First-principles data

H_i in a-In-Mg-O (In:Mg = 5:1) (mean across sites) was studied in r2SCAN meta-GGA (remark: a learned potential made the glass; not checked against measurements; some of its traps are shallow in r2SCAN, and may ionise in a larger cell), where its reaction energy ΔE for converting the hydride to OH beside two trapped electrons in the -1 charge state equals -0.38 eV.
H interstitial in 3:1:2 (In:Sn:Zn) amorphous In-Sn-Zn oxide (mean across sites) was studied in r2SCAN meta-GGA (remark: a learned potential made the glass; not checked against measurements; some of its traps are shallow in r2SCAN, and may ionise in a larger cell), where its reaction energy ΔE for converting the hydride to OH beside two trapped electrons in the -1 charge state equals -0.51 eV.